monoclinic zirconium dioxide, substitutional C impurity at the O site paired with a substitutional Hf impurity at the Zr site (C_O–Hf_Zr), charge +1, spin 1/2, on the O site with 3 Zr at a mean 2.09 Å, about C1 symmetry, nucleus: Zr with 7 O at 2.07 to 2.25 Å, 3.06 Å from the atom with the most spin / DD-PBE0 on HSE06 geometries (remark: the isotropic part lacks core polarization) / ⁹¹Zr dipolar hyperfine term T (A∥ = a_iso + 2T): -1.09 MHz